Computed values

When a freestanding (010)-oriented Hf₀.₅Zr₀.₅O₂ thin film 6 cation layers thick, cut from the ferroelectric orthorhombic Pca2_1 phase (polar axis along c, alternating Hf and Zr planes, 1 NH₃ adsorbed per 27 Å² surface cell on each side) is calculated with r2SCAN+rVV10 (remark: not checked against measurements; sensitive to the arrangement of H; the k-mesh can miss a band edge), the bulk-referenced electron affinity (average of the two surfaces) is 1.09 eV.